First-principles data

Compound & System & Theory & Remark & Result \\
\hline
bare C54 TiSi$_{2}$(001) surface & reaction Hf(NMe2)4 → C8H23HfN4* + H* (by C-H scission; Hf(NMe2)4 = tetrakis(dimethylamido)hafnium), 1.57 nm² cell, gas at 10 Pa & transition-state theory on r2SCAN+rVV10 & this method missed its lab check on sticking probabilities; the slab has a lower form & Arrhenius activation energy of the reaction from the adsorbed state (250 °C) 0.85 eV; log10 of the rate constant of the reaction from the adsorbed state in s⁻¹ (250 °C) 4.4; log10 of the reverse rate constant in s⁻¹ (250 °C) 11.7 \\
Si(100)-(2×1), with one NH2 and one H on each dimer, and every NH2 on the same side of the row & HfCl4 adsorbed, 1.18 nm² cell & transition-state theory on rev-vdW-DF2//r2SCAN+rVV10 & not checked against measurements & Arrhenius activation energy of molecular desorption (250 °C) 1.46 eV; log10 of the rate constant of molecular desorption in s⁻¹ (150 °C) 1.0; log10 of the rate constant of molecular desorption in s⁻¹ (250 °C) 4.3; log10 of the rate constant of molecular desorption in s⁻¹ (350 °C) 6.6; log10 of the rate constant of molecular desorption in s⁻¹ (450 °C) 8.2 \\
amorphous HfO$_{2}$ with 6.7 OH/nm² & reaction O-H* + ZrCl4 → O-ZrCl3* + HCl at a full inhibitor layer of butanethiol (bound by BuSH + OH* → C4H9S* + H2O; 3.3 per nm²), less one molecule per cell,, 1.19 nm² cell, gas at 10 Pa & transition-state theory on optB88-vdW//r2SCAN+rVV10 & not checked against measurements; an unconfirmed saddle; one patch of a glass that a learned potential made; the separated products may be too high; with estimated vibrations & log10 of the net rate per site in s⁻¹, ignoring competing reactions (150 °C) 1.8; log10 of the net rate per site in s⁻¹, ignoring competing reactions (250 °C) 3.9; log10 of the net rate per site in s⁻¹, ignoring competing reactions (350 °C) 4.0 \\
Mo native oxide, modeled as a-MoO$_{3}$ with 4.1 OH/nm² & HfCl4 adsorbed on a full inhibitor layer of pyridine (bound by pyridine → C5H4N* + H*; 2.0 per nm²), 1.46 nm² cell & rev-vdW-DF2//r2SCAN+rVV10 & not checked against measurements; its electronic state is in doubt; one patch of a glass that a learned potential made & molecular adsorption energy (negative if bound) -1.83 eV \\
clean ruthenium (0001) surface & reaction [C5H8N]* + Hf(NMe2)4 → NMe2* + [C5H8N]Hf(NMe2)3* (Hf(NMe2)4 = tetrakis(dimethylamido)hafnium) at a full inhibitor layer of pentanenitrile (bound by BuCN → C5H8N* + ½ H2; 2.5 per nm²), 1.57 nm² cell & optB88-vdW//r2SCAN+rVV10 & not checked against measurements; a structure isn't fully relaxed; from a constrained structure, not a true saddle & transition-state energy (relative to the separated reactants) 1.19 eV; activation barrier (from the adsorbed state) 2.19 eV \\
bare W(110) & bis(cyclopentadienyl)dihydridomolybdenum adsorbed on a full inhibitor layer of butanethiol (bound by BuSH → C4H9S* + ½ H2; 6.1 per nm²), less one molecule per cell,, 1.48 nm² cell & optB88-vdW//r2SCAN+rVV10 & not checked against measurements; the reference layer relaxed to a lower form & molecular adsorption energy (negative if bound) -0.72 eV \\
bare cubic TaN(100), distorted & reaction [C6H6N]* + Hf(NMe2)4 → NMe2* + [C6H6N]Hf(NMe2)3* (Hf(NMe2)4 = tetrakis(dimethylamido)hafnium) at a full inhibitor layer of aniline (bound by aniline → C6H6N* + ½ H2; 3.9 per nm²), less one molecule per cell,, 1.54 nm² cell, gas at 10 Pa & transition-state theory on optB88-vdW//r2SCAN+rVV10 & not checked against measurements; an upper limit; from a constrained structure, not a true saddle; its electronic state is in doubt; the final products' energy is unknown; the ideal slab's distortion is peculiar to this cell; the true top may be higher; with estimated vibrations & log10 of the net rate per site in s⁻¹, ignoring competing reactions (150 °C) -29.2; log10 of the net rate per site in s⁻¹, ignoring competing reactions (250 °C) -25.3; log10 of the net rate per site in s⁻¹, ignoring competing reactions (350 °C) -22.6 \\
bare TiN(100) slab & reaction C5H9O2* → C5H9O* + O* at a full inhibitor layer of pivalic acid (bound by tBuCOOH → C5H9O2* + ½ H2; 3.9 per nm²), 1.78 nm² cell & transition-state theory on r2SCAN+rVV10 & this method missed its lab check on layers' densities and losses; faster ways of decomposing weren't searched; the loss may only thin the layer; the product can fall back, so it assumes a further step that takes 1 s; the products may lie far above their lowest places; with estimated vibrations & log10 of the net rate per site in s⁻¹, ignoring competing reactions (150 °C) -21.2; log10 of the net rate per site in s⁻¹, ignoring competing reactions (250 °C) -17.2; log10 of the net rate per site in s⁻¹, ignoring competing reactions (350 °C) -14.5; log10 of the net rate per site in s⁻¹, ignoring competing reactions (450 °C) -12.5 \\
amorphous WO3 with 4.1 OH per nm² (a model of tungsten's native oxide), carrying the product of MoF6 → MoF5* + F* & H2 adsorbed, 1.46 nm² cell, gas at 10 Pa & transition-state theory on optB88-vdW//r2SCAN+rVV10 & not checked against measurements; one patch of a glass that a learned potential made; the precursor's own reaction is doubtful & log10 of the equilibrium fractional coverage by the intact molecule, ignoring reactions (250 °C) -7.7 \\
NiSi(010) without adsorbates, in the Pnma convention that takes b as the shortest axis & reaction Hf(NEtMe)4 → Hf(NEtMe)3* + NEtMe* (with further changes of bonds; Hf(NEtMe)4 = tetrakis(ethylmethylamido)hafnium), 2.26 nm² cell, gas at 10 Pa & transition-state theory on r2SCAN+rVV10 & this method missed its lab check on sticking probabilities; other bonds change too; the saddle may be that of another motion; the slab has a lower form; with estimated vibrations & log10 of the prefactor of the reaction from the adsorbed state in s⁻¹ (250 °C) 13.2; log10 of the rate constant of the reaction from the adsorbed state in s⁻¹ (250 °C) 2.1 \\
bare Mo(110) & reaction Mo(CO)6 → Mo(CO)5* + CO* at a full inhibitor layer of acetic acid (bound by AcOH → C2H3O* + O* + ½ H2; 3.9 per nm²), 1.54 nm² cell, gas at 10 Pa & transition-state theory on rev-vdW-DF2//r2SCAN+rVV10 & not checked against measurements; from a constrained structure, not a true saddle; other bonds change too; with estimated vibrations & log10 of the rate constant of the reaction from the adsorbed state in s⁻¹ (250 °C) -2.3 \\
clean copper (111) surface & reaction Ru(PhEt)(Et-chd) → Ru(PhEt)* + Et-chd* (Ru(PhEt)(Et-chd) = (1-ethyl-1,4-cyclohexadiene)(ethylbenzene)ruthenium) at a full inhibitor layer of pyridine (bound by pyridine → C5H4N* + ½ H2; 4.7 per nm²), less one molecule per cell,, 1.48 nm² cell, gas at 10 Pa & transition-state theory on optB88-vdW//r2SCAN+rVV10 & not checked against measurements; a higher saddle may lie on the way; a spectator ligand has slipped on or left its metal; from a constrained structure, not a true saddle; the inhibitors move aside, over an unknown barrier; with estimated vibrations & log10 of the rate constant of the reaction from the adsorbed state in s⁻¹ (250 °C) -16.7 \\
bare TiC(100) & reaction Hf(NMe2)4 → C8H23HfN4* + H* (by C-H scission; Hf(NMe2)4 = tetrakis(dimethylamido)hafnium), 1.21 nm² cell & r2SCAN+rVV10 & - & C-H distance at the transition state (a bond that the reaction breaks) 1.47 Å; lower bound on the transition state's imaginary frequency 1023 cm-1 \\
amorphous Ta$_{2}$O$_{5}$ with 4.7 OH/nm² & reaction Ru(cymene)(chd) → Ru(cymene)* + chd (Ru(cymene)(chd) = (1,3-cyclohexadiene)(p-cymene)ruthenium), 1.27 nm² cell & optB88-vdW//r2SCAN+rVV10 & r2SCAN+rVV10 missed its lab check on barriers; a lower path may exist; one patch of a glass that a learned potential made; the slab has a lower form & activation barrier (from the adsorbed state) 2.25 eV; transition-state energy (relative to the separated reactants) 0.62 eV \\
SiOCH model surface of methylated a-SiO$_{2}$ (2.8 Si-CH$_{3}$/nm², 1.4 OH/nm²) & reaction CoCp(CO)2 → Co(C5H5)(CO)* + CO (CoCp(CO)2 = dicarbonyl(cyclopentadienyl)cobalt) at a full inhibitor layer of acetic acid (bound by AcOH + OH* → C2H3O2* + H2O; 0.7 per nm²), 1.45 nm² cell, gas at 10 Pa & transition-state theory on optB88-vdW//r2SCAN+rVV10 & not checked against measurements; one patch of a glass that a learned potential made; the slab may have a lower form; with estimated vibrations & log10 of the net rate per site in s⁻¹, ignoring competing reactions (150 °C) -16.2; log10 of the net rate per site in s⁻¹, ignoring competing reactions (250 °C) -13.2; log10 of the net rate per site in s⁻¹, ignoring competing reactions (350 °C) -11.2 \\
a-Si$_{3}$N$_{4}$ with an areal density of 4.3 per nm² for NH$_{2}$ and 4.3 per nm² for NH & bis(N,N'-diisopropylacetamidinato)cobalt adsorbed, 2.33 nm² cell & rev-vdW-DF2//r2SCAN+rVV10 & not checked against measurements; one patch of a glass that a learned potential made; the slab has a lower form & molecular adsorption energy (negative if bound) -1.12 eV \\